Crystal  Space group  System  Method  Result
TaPtS$_{4}$  No. 10  0.5 GPa  HSE03  density of states within about 0.2 eV of the Fermi level 0.465 states/eV per atom
Li$_{2}$RhGa  No. 216  (001) in-plane biaxial strain of +2.4%, no out-of-plane cell relaxation  rev-vdW-DF2  density of states within about 0.2 eV of the Fermi level 0.350 states/eV per atom; mean Fermi velocity 7.353 10⁵ m/s; energy relative to the unstrained cell 8.446 meV/atom; mean in-plane stress, positive in tension 3.896 GPa